Crystal  Space group  Case  Method  Remark  Conduction-band effective mass [m₀]
ordered GeSe0.25Te0.75  No. 6  +0.8% uniaxial strain along [100]  r2SCAN  doubtful: the cells may differ in a second way, such as a distortion that only some of them made, so their differences needn't come from the stated change  0.30
Na2PbGe2Te4  C2/m  -  PBEsol  -  0.17
Al5GaP5As  No. 25  -  GLLB-SC  -  0.33
Li2HgGeS2Se2  Fmm2  -  SCAN+rVV10  -  0.19
Bi2SO5  No. 1  -  mBJ  -  1.11
SnS2  -  two-dimensional crystal  LDA  -  0.37
Zr2N2Te  No. 71  -  SCAN+rVV10  doubtful  0.39
MgZrS2  P63/mmc  -  SCAN  -  0.57
C7H5N  Pc  -  r2SCAN+D3(BJ)  -  2.21
La2FeAlO6  No. 12  -  r2SCAN  doubtful  2.37
IrSbP  No. 14  +1.6% biaxial strain in the (001) plane  HSE06  -  0.40
Ca3Ga3Si2SbO14  No. 150  -  revTPSS  -  0.42